formula  symmetry  theory  electron-phonon resistivity ρ_e-ph at room temperature [μΩ·cm]  electron MFP for e-ph scattering ℓ_e-ph(300 K) [nm]
MnAu₃  Pm-3m  phonons alone in PBEsol, with the spins held in order, at 300 K  18.94  6.9